Relaxed structures from a DFT study of these cases:
- C on Ga's site with added H near the interface of SiO2 on the polar faces of GaN
- C on Ga's site near the interface of SiO2 on the polar faces of GaN

They can include metastable forms and reference structures, such as a clean host or a free molecule. Learned potentials proposed many of the starting structures, and made any amorphous part.

A periodic cell (CGa78H6N75O73Si33, charge +1), relaxed in r2SCAN:
266
Lattice="11.4786 0 0 -0.4415 11.4701 0 0.483 -0.349 25.1699" pbc="T T T"
N 2.308 8.857 0.44
N 8.463 7.21 0.516
N 4.6 11.124 0.61
N 9.384 4.193 0.708
N 6.254 4.888 0.744
N 3.221 5.743 0.718
N 0.12 6.492 0.726
N 5.415 8.02 0.689
N 10.716 9.571 0.844
N 1.897 0.468 0.855
N 10.318 1.194 0.917
N 7.203 1.931 0.903
N 1.01 3.477 0.852
N 7.727 10.364 0.855
N 4.113 2.728 0.966
Ga 4.076 9.357 1.212
Ga 8.017 5.443 1.268
Ga 1.883 7.075 1.268
Ga 10.254 7.743 1.263
Ga 7.203 8.556 1.323
Ga 1.039 10.095 1.324
Ga 6.763 0.12 1.39
Ga 3.726 0.889 1.355
Ga 8.983 2.441 1.437
Ga 2.765 4.002 1.431
Ga 11.126 4.75 1.364
Ga 4.999 6.207 1.361
Ga 0.57 1.711 1.501
Ga 5.883 3.193 1.517
Ga 9.459 10.896 1.504
N 4.099 9.325 3.222
N 3.689 0.891 3.344
N 11.152 4.735 3.328
N 8.063 5.511 3.264
N 4.985 6.254 3.301
N 1.9 7.061 3.261
N 10.248 7.784 3.265
N 7.192 8.544 3.282
N 1.035 10.071 3.298
N 6.761 0.126 3.36
N 0.59 1.682 3.427
N 8.959 2.449 3.394
N 5.871 3.195 3.433
N 2.768 3.978 3.366
N 9.424 10.849 3.436
Ga 3.215 5.772 3.939
Ga 0.122 6.533 3.908
Ga 8.5 7.274 3.949
Ga 5.413 8.041 3.896
Ga 2.368 8.822 3.944
Ga 1.919 0.382 3.965
Ga 10.294 1.18 4.022
Ga 7.197 1.914 4.003
Ga 4.088 2.687 3.998
Ga 1.003 3.481 3.996
Ga 9.378 4.255 3.961
Ga 6.316 5.002 3.97
Ga 10.754 9.545 3.953
Ga 7.64 10.316 3.975
Ga 4.554 11.079 3.963
N 1.907 0.379 5.927
N 7.188 1.93 5.943
N 0.995 3.465 5.933
N 9.375 4.266 5.919
N 6.312 4.999 5.909
N 3.215 5.757 5.877
N 0.123 6.54 5.894
N 8.481 7.305 5.944
N 5.423 8.015 5.862
N 2.402 8.834 5.942
N 10.773 9.56 5.918
N 10.293 1.168 5.977
N 4.084 2.692 5.955
N 7.642 10.315 5.953
N 4.568 11.077 5.953
Ga 3.665 0.891 6.542
Ga 8.952 2.47 6.528
Ga 11.152 4.742 6.528
Ga 1.917 7.032 6.499
Ga 10.26 7.802 6.544
Ga 9.434 10.821 6.533
Ga 6.78 0.153 6.554
Ga 0.607 1.673 6.559
Ga 5.864 3.228 6.55
Ga 2.752 3.997 6.553
Ga 8.04 5.515 6.586
Ga 4.973 6.242 6.598
Ga 7.12 8.551 6.561
Ga 4.194 9.28 6.575
Ga 1.048 10.078 6.58
N 1.931 7.041 8.437
N 6.819 0.195 8.517
N 3.668 0.877 8.502
N 0.63 1.654 8.525
N 8.952 2.481 8.462
N 5.857 3.226 8.503
N 2.702 3.991 8.5
N 11.142 4.731 8.482
N 4.951 6.211 8.481
N 10.196 7.819 8.511
N 9.47 10.806 8.494
N 8.009 5.532 8.562
N 6.916 8.623 8.616
N 1.1 10.06 8.573
N 4.484 9.235 8.65
Ga 10.292 1.194 9.01
Ga 4.06 2.737 9.044
Ga 0.142 6.536 8.999
Ga 7.197 2.004 9.12
Ga 9.369 4.253 9.127
Ga 3.264 5.77 9.143
Ga 4.627 11.222 9.133
Ga 1.934 0.391 9.236
Ga 0.974 3.46 9.174
Ga 6.206 5.038 9.197
Ga 8.426 7.292 9.211
Ga 2.403 8.732 9.159
Ga 10.784 9.537 9.213
Ga 7.714 10.443 9.175
C 5.657 8.647 9.29
N 5.639 8.462 10.627
N 10.259 1.215 10.887
N 3.989 2.766 10.933
N 0.23 6.543 10.867
N 7.153 1.985 11.069
N 9.35 4.235 11.071
N 3.2 5.758 11.095
N 2.406 8.794 11.102
N 7.799 10.448 11.107
N 4.559 11.223 11.103
N 0.888 3.44 11.219
N 8.501 7.287 11.169
N 1.946 0.413 11.298
N 6.206 4.953 11.271
Ga 4.134 9.412 11.319
N 10.813 9.496 11.251
Ga 11.099 4.863 11.605
Ga 6.832 0.207 11.709
Ga 0.449 1.585 11.72
Ga 8.945 2.438 11.668
Ga 5.729 3.087 11.71
Ga 10.353 7.608 11.675
Ga 9.589 10.945 11.679
Ga 3.749 1.072 11.765
Ga 2.686 3.962 11.771
Ga 8.006 5.466 11.78
Ga 1.892 6.999 11.8
Ga 7.319 8.691 11.758
Ga 1.111 10.045 11.933
Ga 4.793 5.923 12.093
O 10.607 6.071 13.049
O 10.995 0.35 13.184
O 4.865 2.049 13.201
H 2.819 3.973 13.296
H 1.69 6.94 13.308
O 6.636 -0.075 13.444
O 8.925 1.956 13.415
O 8.164 5.32 13.564
O 7.19 8.936 13.555
O 1.448 9.744 13.67
O 4.795 6.463 13.791
Si 9.817 0.9 14.241
Si 9.594 5.579 14.243
Si 7.022 10.359 14.349
O 8.51 11.037 14.643
Si 4.945 2.421 14.813
O 6.026 3.653 14.861
O 10.139 4.225 14.908
O 3.538 10.646 14.942
O 3.121 8.077 14.96
Si 2.366 9.509 14.961
Si 3.902 6.686 15.157
O 3.486 2.893 15.323
O 2.828 5.46 15.281
O 9.62 6.811 15.29
O 10.54 1.656 15.472
O 5.427 1.2 15.738
O 0.965 3.482 15.652
O 6.088 10.237 15.676
Si 10.873 3.19 15.913
Si 2.473 4.007 15.921
O 7.355 5.837 16.029
Si 4.726 11.079 15.971
Si 6.76 4.311 16.161
O 1.514 9.619 16.312
Si 8.507 6.935 16.448
O 4.773 6.773 16.547
O 8.17 8.514 16.637
O 7.888 3.285 16.679
O 10.476 9.873 16.843
O 5.606 4.43 17.298
O 10.332 3.364 17.444
O 2.595 4.127 17.5
Si 0.465 9.606 17.516
Si 8.998 9.645 17.48
O 4.224 10.793 17.476
O 8.074 10.963 17.655
Si 5.256 5.917 17.871
O 9.102 6.469 17.874
Si 8.805 3.196 18.028
O 0.511 8.17 18.287
O 0.869 10.802 18.546
O 6.588 6.417 18.691
O 8.57 1.807 18.796
Si 2.718 4.86 18.92
O 4.042 5.804 18.921
Si 4.855 -0.179 19.012
Si 7.986 0.312 18.971
O 9.356 9.197 19.001
O 6.395 0.29 19.124
O 8.336 4.349 19.073
Si 8.124 5.959 19.068
O 1.432 5.801 19.195
O 3.953 1.149 19.259
Si 0.975 7.306 19.585
O 2.871 3.642 19.947
O 4.011 10.048 19.996
Si 1.167 -0.146 20.084
O 2.262 8.041 20.226
O 1.624 1.391 20.311
Si 3.105 2.087 20.288
O 8.12 11.076 20.317
Si 9.402 10.1 20.358
O 8.591 6.599 20.464
O 10.668 11.091 20.508
O 11.217 7.156 20.641
Si 2.861 9.369 20.934
O 1.663 10.449 21.061
Si 9.756 7.363 21.297
O 9.432 8.943 21.472
O 3.964 2.185 21.652
O 5.353 0.034 22.328
O 3.246 8.922 22.456
Si 4.837 1.475 22.795
O 9.666 6.755 22.823
O 5.733 8.962 23.409
O 4.923 4.468 23.511
O 11.069 4.59 23.548
O 1.123 7.651 23.514
O 6.055 2.236 23.562
O 9.782 2.224 23.632
O 8.372 4.417 23.635
O 2.329 5.044 23.56
O 1.126 1.189 23.741
O 6.979 6.561 23.655
O 7.799 -0.247 23.809
O 4.28 6.911 23.803
O 8.321 8.633 23.846
Si 2.297 8.7 23.773
O 9.925 10.644 23.835
Ga 5.611 10.704 23.774
O 3.706 1.038 23.946
Ga 0.765 5.902 23.928
Si 8.534 7.046 23.942
O 1.656 10.201 23.877
Si 9.798 3.767 24.05
Ga 6.611 4.002 23.958
Ga 10.862 0.888 24.107
Si 3.779 5.383 24.088
Si 5.741 7.56 24.085
Si 2.322 0.28 24.26
Si 8.455 10.168 24.25
H 7.661 1.546 25.046
H 1.498 3.073 24.997
H 11.144 9.342 24.997
H 4.671 2.397 25.12

A periodic cell (CGa78H6N75O73Si33, charge +2, net moment 1 μB), relaxed in r2SCAN:
266
Lattice="11.4786 0 0 -0.4415 11.4701 0 0.483 -0.349 25.1699" pbc="T T T"
N 2.29 8.856 0.428
N 8.454 7.205 0.506
N 4.589 11.126 0.594
N 9.373 4.188 0.707
N 6.243 4.886 0.743
N 3.209 5.742 0.711
N 0.107 6.488 0.712
N 5.404 8.018 0.678
N 10.699 9.57 0.828
N 7.717 10.366 0.844
N 1.878 0.469 0.85
N 10.307 1.196 0.91
N 7.189 1.935 0.902
N 1 3.476 0.852
N 4.101 2.735 0.969
Ga 8.006 5.439 1.25
Ga 1.868 7.071 1.24
Ga 10.245 7.741 1.237
Ga 4.059 9.361 1.174
Ga 3.71 0.893 1.325
Ga 11.114 4.748 1.35
Ga 4.986 6.204 1.339
Ga 7.199 8.558 1.288
Ga 1.019 10.098 1.301
Ga 6.751 0.122 1.363
Ga 8.971 2.437 1.429
Ga 2.752 4.006 1.426
Ga 0.555 1.711 1.495
Ga 5.871 3.194 1.517
Ga 9.449 10.899 1.487
N 1.882 7.052 3.248
N 10.239 7.784 3.246
N 4.071 9.334 3.197
N 6.742 0.132 3.346
N 3.667 0.901 3.329
N 11.136 4.73 3.322
N 8.048 5.502 3.26
N 4.97 6.255 3.296
N 7.187 8.547 3.259
N 1.007 10.078 3.28
N 0.572 1.685 3.426
N 8.941 2.443 3.396
N 5.856 3.2 3.444
N 2.754 3.984 3.373
N 9.408 10.852 3.424
Ga 5.4 8.061 3.815
Ga 3.198 5.777 3.918
Ga 0.102 6.528 3.889
Ga 8.496 7.267 3.908
Ga 2.33 8.822 3.895
Ga 10.732 9.546 3.938
Ga 7.626 10.327 3.941
Ga 4.532 11.093 3.924
Ga 1.901 0.384 3.953
Ga 10.279 1.177 4.02
Ga 7.181 1.912 4.001
Ga 4.071 2.685 3.993
Ga 0.987 3.48 3.991
Ga 9.366 4.245 3.951
Ga 6.305 5.004 3.953
N 5.41 8.06 5.796
N 1.889 0.38 5.922
N 0.992 3.467 5.936
N 9.356 4.251 5.915
N 6.285 5.023 5.934
N 3.218 5.773 5.898
N 0.101 6.529 5.881
N 8.478 7.285 5.907
N 2.342 8.826 5.893
N 10.74 9.558 5.909
N 7.618 10.324 5.935
N 4.54 11.088 5.926
N 10.274 1.161 5.983
N 7.157 1.931 5.952
N 4.068 2.691 5.962
Ga 4.972 6.311 6.448
Ga 4.113 9.301 6.441
Ga 8.93 2.457 6.532
Ga 11.136 4.731 6.523
Ga 1.876 7.037 6.484
Ga 10.247 7.799 6.534
Ga 7.144 8.547 6.45
Ga 9.406 10.816 6.543
Ga 6.747 0.147 6.555
Ga 3.642 0.888 6.552
Ga 0.589 1.673 6.561
Ga 5.84 3.232 6.552
Ga 2.745 3.995 6.551
Ga 8.045 5.509 6.581
Ga 1.009 10.084 6.57
N 1.892 7.038 8.417
N 6.761 0.166 8.519
N 3.677 0.835 8.515
N 0.614 1.656 8.529
N 8.913 2.454 8.466
N 5.825 3.318 8.511
N 2.758 4.05 8.502
N 11.134 4.711 8.473
N 10.164 7.804 8.5
N 9.382 10.759 8.505
N 8.02 5.51 8.552
N 5.078 6.694 8.56
C 5.424 8.058 8.641
N 6.78 8.453 8.571
N 4.407 9.042 8.558
N 1.062 10.054 8.558
Ga 10.253 1.157 9.011
Ga 0.104 6.52 8.998
Ga 7.153 1.993 9.136
Ga 4.056 2.718 9.066
Ga 9.372 4.215 9.133
Ga 2.374 8.731 9.15
Ga 4.604 11.082 9.149
Ga 1.918 0.38 9.238
Ga 0.982 3.466 9.189
Ga 3.204 5.844 9.183
Ga 8.408 7.267 9.22
Ga 10.743 9.525 9.216
Ga 7.596 10.342 9.188
Ga 6.274 5.076 9.264
N 10.225 1.176 10.886
N 3.981 2.746 10.944
N 0.225 6.527 10.858
N 7.118 1.952 11.081
N 9.35 4.212 11.069
N 3.253 5.777 11.088
N 2.405 8.793 11.07
N 7.723 10.336 11.117
N 4.54 11.122 11.108
N 0.898 3.432 11.214
N 8.478 7.282 11.174
N 10.79 9.479 11.249
N 1.93 0.402 11.284
N 6.201 4.97 11.254
Ga 11.101 4.848 11.616
Ga 4.105 9.36 11.625
Ga 6.803 0.159 11.726
Ga 0.426 1.566 11.713
Ga 8.922 2.418 11.667
Ga 5.712 3.109 11.733
Ga 10.343 7.588 11.68
Ga 9.538 10.905 11.684
Ga 3.747 1.042 11.754
Ga 2.717 3.993 11.784
Ga 8.012 5.449 11.784
Ga 1.896 6.998 11.78
N 5.471 8.063 11.785
Ga 1.094 10.032 11.907
Ga 7.33 8.63 12.01
Ga 4.893 6.198 12.068
O 10.604 6.079 13.039
O 10.952 0.327 13.18
O 4.894 2.028 13.2
H 2.786 4.011 13.308
H 1.712 6.918 13.29
O 8.928 1.99 13.421
O 6.205 11.221 13.441
O 8.171 5.333 13.565
O 1.557 9.754 13.619
O 7.562 8.956 13.777
O 4.818 6.296 13.883
Si 9.831 0.954 14.266
Si 9.598 5.6 14.255
Si 7.11 10.366 14.469
Si 4.968 2.43 14.816
O 8.499 11.178 14.796
O 6.069 3.64 14.86
O 10.16 4.255 14.919
O 3.19 8.074 14.902
Si 2.414 9.496 14.953
O 3.575 10.64 14.962
Si 3.929 6.669 15.201
O 3.51 2.923 15.305
O 9.631 6.836 15.289
O 10.615 1.709 15.447
O 2.809 5.494 15.372
O 5.448 1.202 15.733
O 0.99 3.528 15.692
O 6.114 10.245 15.746
Si 10.903 3.233 15.935
Si 2.504 4.015 15.964
O 7.376 5.847 16.027
Si 4.746 11.089 16.004
Si 6.781 4.32 16.164
O 1.524 9.573 16.279
Si 8.522 6.948 16.456
O 4.782 6.807 16.597
O 7.906 3.298 16.699
O 8.187 8.524 16.668
O 10.5 9.87 16.856
O 5.617 4.447 17.287
O 10.348 3.376 17.459
O 2.665 4.066 17.544
Si 0.496 9.596 17.507
Si 9.027 9.647 17.505
O 4.217 10.827 17.501
O 8.113 10.968 17.688
Si 5.277 5.923 17.896
O 9.124 6.464 17.875
Si 8.822 3.203 18.048
O 0.538 8.169 18.291
O 0.916 10.799 18.526
O 6.614 6.417 18.706
O 8.591 1.814 18.818
Si 2.747 4.849 18.942
Si 4.877 -0.163 19.039
Si 8.014 0.316 18.998
O 4.073 5.789 18.955
O 9.382 9.185 19.021
O 6.422 0.286 19.14
O 8.36 4.355 19.098
Si 8.15 5.963 19.077
O 1.458 5.799 19.172
O 3.992 1.172 19.304
Si 1.004 7.298 19.581
O 2.869 3.658 20.002
O 4.031 10.053 20.01
Si 1.191 -0.147 20.062
O 2.29 8.03 20.232
O 1.639 1.389 20.302
Si 3.111 2.099 20.312
O 8.144 11.072 20.345
Si 9.43 10.1 20.368
O 8.618 6.615 20.469
O 10.691 11.1 20.483
O 11.251 7.142 20.647
Si 2.873 9.369 20.93
O 1.671 10.443 21.052
Si 9.79 7.367 21.296
O 9.484 8.949 21.49
O 3.94 2.2 21.696
O 5.354 0.048 22.313
O 3.244 8.935 22.465
Si 4.83 1.476 22.807
O 9.685 6.753 22.826
O 5.733 8.959 23.399
O 4.917 4.461 23.51
O 11.068 4.568 23.549
O 1.109 7.648 23.505
O 6.046 2.23 23.589
O 9.754 2.217 23.635
O 8.366 4.426 23.642
O 2.318 5.041 23.555
O 6.976 6.556 23.643
O 1.12 1.202 23.739
Ga 5.608 10.701 23.746
O 7.793 -0.246 23.805
O 4.276 6.906 23.793
O 8.318 8.627 23.843
Si 2.275 8.705 23.758
O 9.921 10.645 23.832
Ga 6.605 3.998 23.948
Ga 0.751 5.897 23.902
Si 8.534 7.038 23.924
O 1.622 10.199 23.877
O 3.709 1.011 23.963
Si 9.788 3.76 24.044
Ga 10.854 0.891 24.09
Si 3.77 5.379 24.074
Si 5.736 7.553 24.066
Si 8.45 10.166 24.234
Si 2.306 0.278 24.252
H 7.643 1.56 25.044
H 1.492 3.071 24.997
H 11.124 9.345 24.981
H 4.671 2.416 25.122

A periodic cell (CGa78H6N75O73Si33, charge +2, net moment 1 μB), relaxed in r2SCAN:
266
Lattice="11.4786 0 0 -0.4415 11.4701 0 0.483 -0.349 25.1699" pbc="T T T"
N 2.295 8.871 0.423
N 8.466 7.243 0.535
N 4.58 11.151 0.602
N 9.383 4.221 0.726
N 3.238 5.76 0.741
N 0.127 6.501 0.724
N 5.4 8.052 0.693
N 1.865 0.477 0.844
N 6.277 4.983 0.801
N 10.692 9.587 0.845
N 10.292 1.207 0.912
N 7.185 1.97 0.89
N 4.105 2.755 0.923
N 1.01 3.489 0.861
N 7.701 10.385 0.853
Ga 4.051 9.39 1.225
Ga 3.696 0.918 1.34
Ga 8.056 5.485 1.344
Ga 1.88 7.091 1.281
Ga 10.264 7.759 1.275
Ga 7.192 8.585 1.349
Ga 1.014 10.106 1.329
Ga 6.745 0.154 1.397
Ga 11.133 4.764 1.386
Ga 4.986 6.27 1.434
Ga 0.543 1.725 1.504
Ga 8.97 2.462 1.451
Ga 5.873 3.241 1.492
Ga 2.758 4.019 1.456
Ga 9.434 10.913 1.512
N 4.073 9.355 3.218
N 3.666 0.929 3.318
N 11.147 4.747 3.337
N 8.062 5.526 3.308
N 1.898 7.073 3.269
N 10.239 7.794 3.263
N 7.173 8.558 3.301
N 1.008 10.094 3.286
N 6.739 0.149 3.358
N 0.567 1.706 3.422
N 8.944 2.464 3.399
N 5.862 3.238 3.416
N 2.766 4.015 3.383
N 4.983 6.3 3.356
N 9.393 10.865 3.436
Ga 0.114 6.545 3.918
Ga 5.388 8.104 3.943
Ga 1.898 0.406 3.959
Ga 10.276 1.189 4.037
Ga 7.178 1.937 4.006
Ga 4.083 2.713 3.998
Ga 0.999 3.495 4.01
Ga 9.382 4.257 3.987
Ga 6.308 5.03 4.009
Ga 3.217 5.803 3.983
Ga 8.496 7.296 3.974
Ga 2.337 8.85 3.952
Ga 10.727 9.563 3.954
Ga 7.614 10.333 3.997
Ga 4.522 11.114 3.97
N 1.877 0.407 5.906
N 7.164 1.943 5.944
N 4.078 2.732 5.943
N 1.01 3.484 5.942
N 9.377 4.25 5.932
N 3.264 5.805 5.949
N 0.117 6.537 5.888
N 5.377 8.113 5.913
N 2.332 8.86 5.909
N 10.72 9.567 5.901
N 4.52 11.12 5.93
N 10.272 1.163 5.984
N 6.297 5.044 5.971
N 8.476 7.294 5.951
N 7.6 10.298 5.974
Ga 3.626 0.936 6.538
Ga 8.934 2.456 6.548
Ga 11.155 4.742 6.545
Ga 1.898 7.065 6.497
Ga 10.261 7.805 6.546
Ga 6.735 0.151 6.552
Ga 0.584 1.691 6.573
Ga 5.849 3.24 6.561
Ga 2.762 4.027 6.573
Ga 8.068 5.504 6.613
Ga 5.021 6.36 6.598
Ga 7.116 8.521 6.599
Ga 0.982 10.114 6.564
Ga 9.387 10.816 6.558
Ga 4.072 9.363 6.671
N 1.927 7.057 8.415
N 6.753 0.147 8.498
N 3.592 1.002 8.476
N 0.588 1.685 8.526
N 8.923 2.436 8.472
N 5.845 3.264 8.51
N 2.763 4.098 8.514
N 11.158 4.711 8.485
N 10.24 7.792 8.501
N 0.913 10.138 8.53
N 9.345 10.757 8.506
N 8.074 5.463 8.576
N 3.979 9.464 8.609
N 5.222 6.573 8.688
N 6.924 8.334 8.68
Ga 10.254 1.141 9.024
Ga 0.166 6.508 9.018
Ga 7.172 1.948 9.143
Ga 4.045 2.775 9.087
Ga 2.22 8.838 9.072
Ga 4.503 11.25 9.053
Ga 1.893 0.413 9.225
Ga 1 3.47 9.204
Ga 9.418 4.173 9.158
Ga 3.224 5.864 9.22
Ga 10.698 9.542 9.236
Ga 7.586 10.33 9.204
Ga 6.356 4.938 9.306
Ga 8.574 7.187 9.254
C 5.885 7.635 9.323
N 5.658 7.875 10.708
Ga 4.211 9.246 10.784
N 10.256 1.146 10.896
N 0.261 6.489 10.876
N 4.013 2.718 10.962
N 2.402 8.744 11.01
N 4.581 11.115 11.024
N 7.148 1.926 11.079
N 9.393 4.165 11.092
N 3.255 5.738 11.104
N 7.759 10.342 11.111
N 0.93 3.4 11.222
N 8.566 7.219 11.193
N 1.956 0.374 11.27
N 6.263 4.898 11.273
N 10.821 9.454 11.258
Ga 11.143 4.815 11.633
Ga 6.793 0.124 11.694
Ga 3.784 0.973 11.736
Ga 0.458 1.532 11.727
Ga 8.944 2.37 11.687
Ga 10.411 7.567 11.718
Ga 9.577 10.879 11.701
Ga 5.738 3.054 11.765
Ga 2.744 3.952 11.804
Ga 8.064 5.4 11.81
Ga 1.937 7.002 11.792
Ga 7.337 8.587 11.805
Ga 4.943 6.187 11.901
Ga 1.177 9.993 11.898
O 10.651 6.031 13.068
O 10.998 0.31 13.186
O 4.895 1.994 13.212
H 2.795 3.934 13.323
H 1.713 6.916 13.294
O 6.675 -0.121 13.439
O 8.946 1.935 13.44
O 8.201 5.296 13.588
O 7.278 8.889 13.588
O 1.455 9.707 13.645
O 4.859 6.495 13.684
Si 9.837 0.871 14.259
Si 9.632 5.553 14.266
Si 7.051 10.319 14.356
O 8.526 11.016 14.675
Si 4.977 2.377 14.823
O 6.07 3.602 14.863
O 10.162 4.194 14.926
O 3.167 8.052 14.926
Si 2.385 9.466 14.926
O 3.529 10.631 14.951
Si 3.985 6.672 15.058
O 2.916 5.434 15.191
O 3.528 2.862 15.346
O 9.662 6.791 15.303
O 10.587 1.627 15.474
O 1.006 3.47 15.61
O 6.094 10.185 15.666
O 5.455 1.154 15.75
Si 10.922 3.162 15.91
Si 2.514 4.013 15.867
O 7.414 5.782 16.042
Si 4.737 11.033 15.959
Si 6.799 4.262 16.163
O 1.506 9.539 16.268
O 4.85 6.739 16.466
Si 8.54 6.906 16.454
O 8.165 8.478 16.631
O 7.924 3.234 16.688
O 10.463 9.839 16.833
O 5.639 4.402 17.295
O 10.382 3.334 17.445
O 2.577 4.203 17.446
Si 0.461 9.548 17.468
Si 8.983 9.616 17.466
O 4.25 10.737 17.474
O 8.062 10.937 17.652
Si 5.299 5.911 17.815
O 9.142 6.465 17.889
Si 8.853 3.168 18.026
O 0.497 8.125 18.265
O 0.881 10.733 18.507
O 6.621 6.397 18.672
O 8.617 1.782 18.806
Si 2.748 4.904 18.869
O 4.072 5.844 18.862
Si 4.864 -0.176 18.981
Si 7.987 0.306 18.96
O 9.331 9.161 18.992
O 6.392 0.326 19.116
O 8.38 4.328 19.067
Si 8.151 5.935 19.062
O 3.934 1.145 19.189
O 1.476 5.824 19.244
Si 0.973 7.319 19.587
O 2.917 3.657 19.869
Si 1.134 -0.144 20.002
O 4.026 10.095 20.032
O 1.517 1.429 20.094
Si 3.008 2.081 20.136
O 2.216 8.121 20.248
Si 9.377 10.076 20.335
O 8.098 11.053 20.312
O 8.597 6.561 20.484
O 10.656 11.053 20.468
O 11.217 7.161 20.648
Si 2.836 9.442 20.934
O 1.684 10.579 21.048
Si 9.754 7.361 21.288
O 9.404 8.935 21.471
O 3.705 2.068 21.602
O 5.456 0.093 22.301
O 3.213 9.016 22.482
Si 4.636 1.406 22.682
O 9.695 6.792 22.845
O 5.852 2.3 23.357
O 5.684 8.967 23.397
O 1.159 7.595 23.476
O 4.976 4.354 23.607
O 8.458 4.509 23.611
O 11.123 4.55 23.556
O 2.369 4.968 23.59
O 1.078 1.203 23.737
O 9.726 2.242 23.666
O 6.983 6.537 23.692
O 7.759 -0.229 23.818
O 4.347 6.82 23.75
O 8.242 8.637 23.848
Si 2.246 8.718 23.768
O 9.882 10.648 23.826
Ga 5.577 10.708 23.804
O 3.656 0.897 23.897
Ga 0.806 5.868 23.932
O 1.5 10.168 23.892
Ga 6.722 4.511 24.032
Si 8.578 7.075 23.966
Ga 10.813 0.894 24.104
Si 9.832 3.781 24.076
Si 3.8 5.334 24.13
Si 5.728 7.584 24.103
Si 2.227 0.242 24.258
Si 8.416 10.179 24.251
H 7.689 1.583 25.035
H 1.499 3.094 25.006
H 11.119 9.363 24.999
H 4.65 2.447 25.077
